Calculated properties

* trigonal AlGa₅N₃As₃ [P31m, No. 157]: GAM density of states within about 0.4 eV of the Fermi level 0.118 states/eV per atom
* (311) L12 Fe₃Ge surface, d_slab = 4.3 Å: r²SCAN (remark: doubtful: the cells may differ in a second way, such as a distortion that only some of them made, so their differences needn't come from the stated change) net magnetic moment 2.1 μB/atom
* BaSrPtGe [R3m]: PBEsol+SOC density of states within about 0.4 eV of the Fermi level 0.773 states/eV per atom
* tetragonal In₃WTi₄ [P4/mmm, No. 123], neutral indium-on-tungsten antisite, 32-atom supercell, referenced to the pure elements: rev-vdW-DF2 (remark: doubtful: it includes the strain energy of another functional's geometry) formation energy 0.4 eV
* (100) tetragonal PtK₂H₄ surface [P4₂/mnm, No. 136], d_slab = 13.9 Å: HSE theoretical smallest direct gap 4.100 eV
* SnGeS2Se2 [P21/m], Ga substituting for Sn, 1 in 4: r²SCAN+rVV10 (remark: doubtful: the moment doesn't fit the electron count, so bands are partly filled on this k-mesh) net spin moment of the cell 0.778 μB, largest spin moment on one atom 0.177 μB
* tetragonal Ag₄Mg₂Ba [I4/mmm, No. 139]: r²SCAN lattice constant a 7.347 Å, lattice constant c 5.809 Å
* ilmenite-type ZnSiO3 [R-3], Ge substituting for Si, 1 in 8: r²SCAN substitution energy 3.2 eV
* orthorhombic Ti₂Hf₃C₂N₃ [Imm2, No. 44], neutral hafnium vacancy defect (site 3 of 3), periodic cell with 50 atoms: GGA-PBEsol density of states within about 0.4 eV of the Fermi level 0.240 states/eV per atom
* Ta2Ru [P4/mmm]: BEEF-vdW volume 17 Å³/atom
* hexagonal Nb₂TaCN₂ [P6̄m2, No. 187], chlorine substitutional on nitrogen (next to 3 Nb and 3 Ta), 1 in every 16 substituted: r²SCAN (remark: doubtful: two programs disagree under PBEsol) substitution energy 5.5 eV
* BaCuCrTe3 [P21/m], neutral Te vacancy (next to 1 Cr and 3 Cu), 24-atom cell: HSE theoretical widest gap near the Fermi level 0.584 eV, theoretical gap between filled and empty levels 0.584 eV, net spin moment of the cell 12 μB, largest spin moment on one atom 3.623 μB
* TaMnCo2 [Fm-3m]: MACE-MPA-0 (machine-learned potential) lowest optical phonon at the zone centre (negative if imaginary) 171.4 cm⁻¹
* (101) tetragonal CoCeGeH surface [P4/nmm, No. 129], d_slab = 10.4 Å: HSE electron affinity 3.8 eV
* rhombohedral PtY₈P₃Te₄ [R3̄m, No. 166]: r²SCAN formation energy -1.7 eV/atom
* tetragonal Pd₂Ta₃ [I4/mmm, No. 139], neutral palladium vacancy defect, periodic cell with 25 atoms: HSE density of states within about 0.4 eV of the Fermi level 0.589 states/eV per atom
* θ-TaN, titanium substitutional on tantalum, 1 in every 18 substituted: HSE substitution energy -0.4 eV
* rhombohedral Cu₄Ni₃ [R3m, No. 160]: GGA-PBEsol density of states within about 0.4 eV of the Fermi level 0.934 states/eV per atom, spin polarisation near the Fermi level -21.95 %, largest spin moment on one atom 0.456 μB
* trigonal Ag₂PdY₃ [P3̄m1, No. 164]: rMS-RPBEl (remark: doubtful: it includes the strain energy of another functional's geometry) formation energy -0.6 eV/atom
* (100) monoclinic SnFe₅ surface [C2/m, No. 12], d_slab = 14.3 Å: HSE12s (remark: doubtful: it includes the strain energy of another functional's geometry) surface energy 1.5 J/m2
* rhombohedral Mo₂Ti₃ [R3̄m, No. 166]: r²SCAN+SOC volume 16 Å³/atom
* tetragonal Sr₈Sb₅Te [I4̄, No. 82], germanium substitutional on antimony (site 1 of 2), 1 in every 10 substituted: N12 density of states within about 0.4 eV of the Fermi level 0.512 states/eV per atom
* Co2Cu2Al [R-3m], (10-11) surface, 6.6 Å film: GGA-PBEsol surface energy 1.9 J/m2
* tetragonal AlGa₆N₇ [I4̄m2, No. 119], carbon substitutional on nitrogen (site 2 of 4), 14.3% C-doped: HSE theoretical gap between filled and empty levels 0.000 eV